Calculated properties

With r²SCAN+D4, we obtain for In3GaSe4 in P-6m2 a theoretical largest gap near EF of 0.885 eV and a theoretical energy gap between occupied and unoccupied states of 0.885 eV.